r²SCAN+rVV10 predicts that Al/F co-doped HfO2 (antipolar o-phase, Pbca, 12.5% Al on cation sites, 6.25% F on anion sites) (fully relaxed Hf28Al4O60F4 supercell, one special quasi-random structure) has an effective coordination number of F of 2.4 and an average bond length of F of 2.186 Å. r²SCAN+rVV10 predicts that cation–anion co-doped tetragonal ZrO2 (P42/nmc) with Gd on 3.12% of cation sites and F on 1.56% of anion sites (fully relaxed Zr31GdO63F supercell, one special quasi-random structure) has an effective coordination number of F of 3.4 and an average bond length of F of 2.283 Å. r²SCAN+rVV10 gives cation–anion co-doped tetragonal ZrO2 (P42/nmc) with Ga on 12.5% of cation sites and F on 6.25% of anion sites (fully relaxed Zr28Ga4O60F4 supercell, one special quasi-random structure) (remark: the tetragonal cell is distorted, and is tetragonal only on average) an effective coordination number of F of 2.3 and an average bond length of F of 2.144 Å. r²SCAN+rVV10 gives cation–anion co-doped tetragonal ZrO2 (P42/nmc) with Y on 6.25% of cation sites and F on 3.12% of anion sites (fully relaxed Zr30Y2O62F2 supercell, one special quasi-random structure) an effective coordination number of F of 3.2 and an average bond length of F of 2.255 Å.